Simulation summary

formula & symmetry & system & expt. & method & result \\
\hline
Na2 Rb2 Se1 & R$\bar{3}$m, No. 166 & - & - & r²SCAN & logarithmic average phonon frequency ω$_{log}$ in r2SCAN 6.4 meV; λ × mean-squared phonon energy 17 meV² \\
Ge1 S1 & P6$_{3}$mc, No. 186 & (20$\bar{2}$1) face & - & r²SCAN & surface energy γ 0.24 J/m2 \\
NaMnF3 & Pnma & - & refractive index = 1.425 (distorted perovskite, at 589 nm) & PBEsol, on the structure from r2SCAN+U, of the electrons alone, at long wavelengths & PBEsol refractive index 1.619; PBEsol birefringence 0.015 \\
Al1 Ge1 O3 & P$\bar{3}$1m, No. 162 & temperature: 300 & - & HSE06 & component of the lattice thermal conductivity tensor along c at room temperature (DFT-HSE06, BTE) 33.78 W/m-K \\
Ga3 Hf2 Zr3 & P6$_{3}$/mcm, No. 193 & - & - & PBEsol & volume 19.5 Å3/atom \\
C1 N4 Sc5 & I4/m, No. 87 & - & - & r²SCAN & root mean square Fermi velocity 4.16 10⁵ m/s; ħω_p,a 2.71 eV; Drude plasma frequency for E ∥ b 2.71 eV; plasma frequency along the c axis 4.32 eV \\
orthorhombic Sr$_{2}$VO$_{4}$ & - & - & - & r2SCAN+U & density ρ 4.67 g cm⁻³; decomposition energy (negative if stable) 8 meV per atom \\
cinnabar HgTe & - & - & HgTe (F-43m): cohesive energy = 295 kJ/mol, or 1.53 eV per atom (heats of formation); HgTe (zincblende, F-43m): density = 8.12 g/cm³ (300 K) & r²SCAN & density ρ 8.33 g cm⁻³; decomposition energy (negative if stable) 35 meV per atom; cohesive energy per atom 1.53 eV/atom \\